Computed values

MACE-MPA-0 (machine-learned potential) gives Cu2FeH6 in Fm-3m (remark: without LO-TO splitting) a highest Γ-point phonon frequency of 1797 cm⁻¹.